Computed values

clean GaAs(110) surface after uptake of 17.7 H atoms/nm², reaction 1/2 H2(g) → H(surface), 1.35 nm² slab cell
functional: HSE06//r2SCAN+rVV10
remark: r2SCAN+rVV10 missed its lab check on metals; a rebuilt layer, which a real surface needn't reach
ΔE_r averaged over coverage from 0 to this value: 0.11 eV
ΔE_r averaged over the coverage interval starting at 13.3 nm⁻² and ending at this coverage: 0.40 eV

gallium nitride (GaN) in P6_3mc, cleavage along a (10-10) plane doped with P at N sites, wurtzite, 1.51 P atoms/nm² (1 per 4 primitive surface cells), charge-neutral supercell, cleavage across an interlayer spacing of 1.84 Å, both faces terminated by Ga and N, P in the bulk before cleavage
functional: r²SCAN
QTAIM atomic charge q(P): -1.07 e
minimum P-Ga distance: 2.204 angstrom
length increase ΔL perpendicular to the sheet: 0.12 angstrom

a 4-atom Re cluster on Ta(110), lowest heaped or upright form
functional: r2SCAN+rVV10
shortest Re-Re bond length in the cluster: 2.36 angstrom
d_min(Ta_surf): 2.47 angstrom
q_B(cluster): -2.11 e
net spin magnetisation of the cluster by Hirshfeld partitioning: 0.9 μB
cluster adhesion energy referenced to the unrelaxed gas-phase cluster in its supported shape (positive means bound): 16.78 eV

subsurface interstitial F under the Cu(100) surface, 1.7 F atoms/nm², most stable site 2.15 to 4.3 Å deep
functional: r2SCAN+rVV10 on rescaled rev-vdW-DF2 geometries
remark: the same calculation in rev-vdW-DF2 missed its lab check on pure metals
F absorption energy relative to gas-phase HF − ½ H2 (negative = exothermic): 2.75 eV

single Ta atom adsorbed at an A-type, square-microfaceted step of Hf(0001)
functional: transition-state theory on r2SCAN+rVV10 with PBEsol's prefactor
remark: this method missed its lab check on barriers; functionals disagree on its spin; the slab's magnetism may be an artefact; the prefactor is assumed, and may be tenfold off
rate constant k(25 °C) per path for descent of the step by the exchange mechanism: 160 s⁻¹
rate constant k(100 °C) per path for descent of the step by the exchange mechanism: 15000 s⁻¹
rate constant k(250 °C) per path for descent of the step by the exchange mechanism: 2.7e+06 s⁻¹
rate constant k(400 °C) per path for descent of the step by the exchange mechanism: 4.9e+07 s⁻¹

amorphous gallium-zinc oxide (1:5 Ga:Zn), Zn atom (bonded to 4 O; 3.23 Å from the defect) at interstitial H (charge -1; as H on metal; nearest metals Zn at 1.6 Å, Zn at 1.8 Å, Zn at 3.1 Å, Zn at 3.2 Å and Ga at 3.3 Å)
functional: HSE06 on r2SCAN geometries
remark: such values missed their lab check; a learned potential made the glass; usually not the lowest form at this charge
C_Q(⁶⁷Zn): -19.8 MHz

HfF4 in amorphous form, ligand transfer F* + SiBr4 → Br* + SiFBr3, which hands Br to a top Hf atom (originally bonded to 6 F), 1.39 nm² slab cell
functional: rev-vdW-DF2//r2SCAN+rVV10
remark: not checked against measurements; one site of one small amorphous model
pre-reaction adsorption energy, negative for a bound state: -0.41 eV
reaction energy from the separated reactants to the separated products: -0.26 eV
final-state energy before desorption, relative to the separated reactants: -0.47 eV
energy to desorb the gaseous product: 0.22 eV

amorphous indium-gallium oxide (1:2 In:Ga), Ga atom (neighbours O at 1.81, 1.84, 1.86 and 1.90 Å; nearest metal In at 2.93 Å; 1.99 Å from the defect) at an O vacancy (charge +2; the missing O was bonded to 1 In and 2 Ga; nearest metals Ga at 1.7 Å, Ga at 2.0 Å, In at 2.5 Å, Ga at 3.0 Å and Ga at 3.0 Å)
functional: r²SCAN
remark: not checked against measurements; a learned potential made the glass; without the cell's charged background, about 0.2 eV higher per unit of positive charge; with the core hole its sign may differ
Ga 1s binding energy shift in the initial-state approximation, relative to the Ga mean in the pristine film: 0.10 eV
change in the atom's initial-state Ga 1s binding energy on introducing the defect: 0.45 eV

the reaction NiCp(NO)* → Ni(cyclo[CCHCHCHCH])(NO)* + H* on Ni/Si-terminated NiSi(111) precovered with 7.8 Ni per nm², 1.16 nm² cell
functional: optB88-vdW//rev-vdW-DF2
remark: the same calculation in rev-vdW-DF2 missed its lab check on clean surfaces' barriers
forward barrier E_a,fwd, referenced to the adsorbed reactant: 0.84 eV
energy of the activated complex relative to the reactant in the gas phase: -2.38 eV

third transition state in the aqueous cleavage of the Si-H bond of SiH2(CH3)-H (a cluster model of hydrogen-rich SiC or SiCO) by OH⁻, 3 further explicit waters, etchant at 1 mol/L, associative path; at this point: H transfer
functional: B3LYP-D4/C-PCM
Si–H distance to the leaving group: 3.363 angstrom
imag. freq. (abs. value): 1108 cm-1

an O vacancy with added H near the interface of amorphous La2O3 on amorphous SiO2, 6.0 Å into the amorphous SiO2 from interface 1
functional: r²SCAN
remark: one site in one model; not checked against measurements
binding energy of H relative to a free H atom (positive if bound), charge state 0 before and after binding: 1.74 eV
H binding energy with E_F at midgap of a-La2O3 (free-atom reference, positive = bound): 1.74 eV

ligand redistribution Sn(CH3)Cl3(g) + Al(CH3)3(g) → Sn(CH3)2Cl2(g) + Al(CH3)2Cl(g)
functional: PW6B95-D3(BJ)//ωB97X-D3(BJ)
remark: not checked against measurements
enthalpic barrier at 298 K from infinitely separated reactants along the singlet reaction path: -6.3 kJ mol⁻¹

B atom on the C site of a C dangling bond backed by three Si, near the interface of Al2O3 on 4H-SiC(0001), d = 1.1 Å into 4H-SiC, interface 2: Al2O3/C-face 4H-SiC(000-1)
functional: HSE
remark: one site in one model
total spin magnetic moment (q = -1): 1 μB
nearest-neighbour distance of the B atom (B–Si), q = -1: 1.917 angstrom
atomic charge of B in the intrinsic atomic orbital basis, charge state -1: -0.91 e
Hirshfeld spin moment of the B atom carrying the most spin, charge state -1: 0.43 μB

amorphous indium-zinc oxide (1:5 In:Zn), O atom (bonded to 1 In and 3 Zn; 3.27 Å from the defect) at an O vacancy holding one H (charge -1; as H on metal; the missing O was bonded to 2 In and 1 Zn; nearest metals In at 1.7 Å, Zn at 1.8 Å, In at 2.6 Å, Zn at 2.8 Å and In at 3.0 Å)
functional: r²SCAN
remark: such values missed their lab check; a learned potential made the glass; it may ionize in a larger cell; metals trap two of the electrons, and in HSE06 such forms are almost never as stable as charge +1
oxygen-17 quadrupolar coupling C_Q: 1.54 MHz
EFG tensor asymmetry: 0.42

SiH2CH3* on NbSi2(10-12) (Si-terminated) with 6.5 Br per nm² pre-adsorbed, slab cell with a surface area of 1.53 nm²
functional: rev-vdW-DF2
remark: the surface itself rearranges
net charge of the adsorbed species by Bader analysis: -0.20 e
change in surface work function after adsorption: -0.03 eV
harmonic ν_max of the adsorbate: 3061 cm-1

monoclinic ZrO2 in P21/c, Ta on Zr's site next to interstitial O, charge -1, atom: Zr with 8 O at 2.05 to 2.40 Å, 2.3 Å from the defect
functional: r²SCAN
net Bader charge on Zr in the ground state: 2.66 e
change in Zr Bader charge relative to the perfect crystal: 0.00 e

the aqueous cleavage of the Si-H bond of SiH2(SiH3)-H (a cluster model of silicon) by water (helped by NH3), 3 further explicit waters, etchant at 1 mol/L, associative path
functional: DLPNO-CCSD(T)/CBS//B3LYP-D4 plus ωB97M-V/SMD solvation
remark: this method missed its lab check; the change with temperature is unreliable
log10 of the pseudo-first-order Eyring rate constant per bond in s⁻¹ at 80 °C and 1 mol/L etchant: -3.9

tungsten (W) in Im-3m, In randomly substituted for W, concentration of 3.0 per 100 host sites
functional: r2SCAN on PBEsol geometries
estimated relative weight of W states in the Fermi-level PDOS: 99 %
estimated relative weight of In states in the Fermi-level PDOS: 1 %

amorphous gallium-zinc oxide (5:1 Ga:Zn), Zn atom (bonded to 4 O; to 3 O without the defect; 2.50 Å from the defect) at interstitial H (charge +1; as a hydroxyl; nearest metals Ga at 2.4 Å, Zn at 2.5 Å, Zn at 2.5 Å, Ga at 2.6 Å and Ga at 2.8 Å)
functional: LAK on r2SCAN geometries
remark: such values missed their lab check; a learned potential made the glass
C_Q(⁶⁷Zn): 25.5 MHz

MgZnSe2 in P-4m2, point defect Au_Mg, ordered alloy, chemical potentials referenced to the elemental phases
functional: rev-vdW-DF2 with HSE06 band edges
remark: not checked against measurements
defect formation energy with E_F halfway between the VBM and CBM: 3.53 eV
most stable charge state with the Fermi level at midgap: -1 e

the aqueous cleavage of the W-O bond of WO2(OH)-OWO2OH (a cluster model of WO3) by HF, 2 further explicit waters, etchant at 1 mol/L, a path on which the metal first binds the new group
functional: PBE0-D3(BJ)/SMD//B3LYP-D4
remark: this method missed its lab check; a lower path may exist; rough, as its top isn't a saddle; the metal has fewer neighbors than in many solids, so may react far more easily than its film; the metal may hold too few waters; ωB97M-V's barriers on metals are below measured ones; forms with a further bridge, which can be much lower, were left out
activation free energy at 25 °C (largest rise from the reactants or any earlier minimum): 48.5 kJ mol⁻¹
log10 of the pseudo-first-order Eyring rate constant per bond in s⁻¹ at 25 °C and 1 mol/L etchant: 4.3

substrate-free Hf0.5Zr0.5O2 film 8 cation layers thick, cut parallel to the (201) plane of the antipolar Pbca crystal, Miller indices referred to a 10.0 × 5.2 × 5.1 Å cell, alternating Hf and Zr planes, 3 H2O adsorbed per 75 Å² cell on each surface
functional: r2SCAN+rVV10
remark: not checked against measurements
energy above the monoclinic bulk (space group P21/c), with H2O referenced to the free molecule at 0 K: 219.1 meV per cation
energy of the uncleaved crystal above the bulk monoclinic phase (space group P21/c): 21.6 meV per cation

Ti monomer on bare TaC(100)
functional: transition-state theory on rev-vdW-DF2 with r2SCAN+rVV10's prefactor
remark: the same calculation in r2SCAN+rVV10 missed its lab check on barriers; functionals disagree on its spin
hopping rate per path in the easiest direction at 25 °C: 4.9e+09 s⁻¹
hopping rate per path in the easiest direction at 100 °C: 1.6e+10 s⁻¹
hopping rate per path in the easiest direction at 250 °C: 6.3e+10 s⁻¹

gas-phase dissociative ionization e⁻ + Re(NMe2) → Re + NMe2⁺ (rearranged) + 2 e⁻
functional: PBE0-D3(BJ)//ωB97X-D3(BJ)
remark: not checked against measurements
thermochemical reaction threshold ΔE(0 K): 8.19 eV